Calculated properties

* BaMg₂F₆ in P6₃/mcm: DFT-HSE06 calculated least direct gap 9.06 eV
* ThZr₂Te₆ in R-3: DFT-HSE06 calculated least direct gap 1.28 eV
* TlSiBO₄ in R-3: DFT-PBE calculated least direct gap 4.00 eV
* Cs₃InBr₆ in P2₁/c: DFT-HSE06 calculated least direct gap 4.25 eV
* kermesite (Sb2OS2) in P-1: DFT-HSE06 calculated least direct gap 1.98 eV
* KSrCoF₆ in C2/m: r2SCAN+U calculated least direct gap 3.46 eV
* Cs3AuF6 in I4/m: DFT-HSE06 calculated least direct gap 3.33 eV
* cesium thorate (Cs₂ThO₃) in P6₃/mcm: DFT-HSE06 calculated least direct gap 4.94 eV, calculated band gap with spin-orbit coupling 4.78 eV
* K₂B₃H₁₁ in Cm: DFT-PBE calculated least direct gap 6.13 eV
* calcium indium sulfide (CaIn₂S₄) in R-3m: DFT-HSE06 calculated least direct gap 1.57 eV, density 3.51 g/cm³, energy above competing phases 16 meV/atom; vs experimental value: CaIn2S4 (Fd-3m): band gap 1.98 eV; CaIn2S4 (spinel, Fd-3m): density 4.1 g/cm³
* Li₂CuN in P-3m1: DFT-HSE06 calculated least direct gap 1.05 eV, density 3.56 g/cm³, energy above competing phases 10 meV/atom
* CsCaGeSe₃ in Cm: DFT-PBE calculated least direct gap 2.23 eV
* Lu₃BiO₆ in Cmc2₁: DFT-HSE06 calculated least direct gap 2.66 eV
* Ba2Ag(PO4)2 in C2/m: DFT-HSE06 calculated least direct gap 2.32 eV, density 4.37 g/cm³
* beryllium fluoride (BeF₂) in I-4m2: DFT-r2SCAN calculated least direct gap 9.15 eV
* half-Heusler TiRhSb in F-43m: DFT-HSE06 calculated least direct gap 2.40 eV
* CsPt₂Se₂ in R-3m: HSEsol calculated least direct gap 2.06 eV, density 7.91 g/cm³, energy above competing phases 82 meV/atom
* Mg₂SbI in P-3m1: DFT-HSE06 calculated least direct gap 2.40 eV
* příbramite (copper antimony diselenide): DFT-HSE06 calculated least direct gap 1.30 eV
* RbAcGeSe₄ in P2₁: r2SCAN+rVV10 calculated least direct gap 2.19 eV
* SrAuCl in Pnma: DFT-HSE06 calculated least direct gap 1.77 eV
* NaBa2IO6 in Fm-3m: DFT-HSE06 calculated least direct gap 4.39 eV
* K₂CoF₅ in P4/mmm: r2SCAN+U calculated least direct gap 2.40 eV
* SrLu2O4 in P2/m: DFT-HSE06 calculated least direct gap 4.50 eV, density 7.34 g/cm³, energy above competing phases 137 meV/atom